| formula | system | method | remark | result |
|---|---|---|---|---|
| oxidative attack of H2O2 on the Si–Si bond of the SiGe model cluster SiH2(OH)-Si(GeH3)3 in aqueous solution | 3 further explicit waters, etchant at 1 mol/L, multistep oxidation | ωB97M-V/SMD//B3LYP-D4 | this method missed its lab check; in ωB97M-V/SMD it lies below a neighboring minimum, so is no barrier from that side | free energy of activation from the separated reactants to the first transition state at 25 °C (Si–O bond formation with 2 hydrogen transfers) 76.9 kJ mol⁻¹; Gibbs energy ΔG at 25 °C of transition state 2 (2 hydrogen transfers) referenced to infinitely separated reactants 77.3 kJ mol⁻¹ |
| aqueous cleavage of the Si-N bond of SiF3-NHSiH3 (a cluster model of silicon nitride) by acetic acid | 3 further explicit waters, etchant at 1 mol/L, associative path | LC-ωPBE-D3(BJ)/SMD//B3LYP-D4 | this method missed its lab check; no saddle was found, so a constrained structure stands in for it; in ωB97M-V/SMD it lies below a neighboring minimum, so is no barrier from that side | G_rel of the 1st TS (forming Si–O bond, 25 °C, zero at separated reactants) 19.9 kJ mol⁻¹ |